DFT results

A surface Al atom (bonded to 3 N, and to O of the adsorbate; level with the adsorbate-free surface's top heavy atom; Al-N 1.83 to 1.94 Å, Al-adsorbate O 1.90 Å) beside intact adsorbed CoCp(CO)2 on bare (10$\bar{1}$0) face of AlN (coverage 1.08 per nm²) was studied in HSE06 ΔSCF on r2SCAN+rVV10 geometries (remark: its lab check passed, but had no case like this; its calibration, in a metal, may not carry over), where its core-level Al 2p3/2 binding energy (from the vacuum level of the adsorbate-free surface, calibrated to one measured line) equals 78.80 eV.